At the DFT (PBE) level, ordered Hf0.5Zr0.5NbO4 (space group P2/m) (under uniaxial strain of +0.8% in the [001] direction) shows a volume of 10.8 Å³/atom. At the DFT (PBE) level, CsCl-type ScCd (under 1 GPa pressure) shows a volume of 22.0 Å³/atom.